Calculations on Cr substituting for Al in aluminium nitride (q = +1, 2 unpaired spins) with HSE06 yield a Cr self-force constant along the softest principal axis of 22.5 eV/Å², a Cr self-force constant in the principal direction of intermediate stiffness of 27.5 eV/Å² and a Cr self-force constant along the stiffest principal axis of 27.5 eV/Å². Calculations on Cr substituting for Si in zinc-blende Ge₀.₅Si₀.₅ (ordered host lattice, charge-neutral defect, N↑ − N↓ = 2) with PBEsol (remark: from a small supercell, whose images affect the defect strongly) yield a diagonal element of the isotropic on-site force-constant matrix of Cr of 10.9 eV/Å². With HSE06, we obtain for Cr on Ga's site in wurtzite GaN (P63mc) (charge +1, 2 unpaired electrons) (remark: from a small supercell, whose images affect the defect strongly) a Cr self-force constant along the softest principal axis of 22.7 eV/Å², a Cr self-force constant in the principal direction of intermediate stiffness of 24.8 eV/Å² and a Cr self-force constant along the stiffest principal axis of 24.8 eV/Å². With HSE06, we obtain for Cr substituting for C in 4H-carborundum (Cr_C at the k site of the 4H polytype, relaxed off-site to a vacancy-interstitial-like geometry, +1 charge state with 3 unpaired electrons) (remark: from a small supercell, whose images affect the defect strongly) a Cr self-force constant along the softest principal axis of 14.5 eV/Å², a Cr self-force constant in the principal direction of intermediate stiffness of 27.4 eV/Å² and a Cr self-force constant along the stiffest principal axis of 27.5 eV/Å². With r²SCAN, we obtain for interstitial Cr in diamond cubic Si (Fd-3m) (charge +1, 5 unpaired electrons) a diagonal element of the isotropic on-site force-constant matrix of Cr of 6.3 eV/Å². Calculations on Cr on B's site in cubic BAs (F-43m) (neutral, 3 unpaired electrons) with r²SCAN (remark: rough, as an atom is too loosely held to be harmonic) yield a Cr self-force constant along the softest principal axis of 14.4 eV/Å², a Cr self-force constant in the principal direction of intermediate stiffness of 14.4 eV/Å² and a Cr self-force constant along the stiffest principal axis of 21.1 eV/Å².